First-principles data

rhombohedral Co$_3$Y (#166), +0.8% uniaxial strain along [0001] by MACE-MPA-0 (machine-learned potential) => energy relative to the unstrained cell 0.442 meV/atom, uniaxial stress, positive in tension 1.209 GPa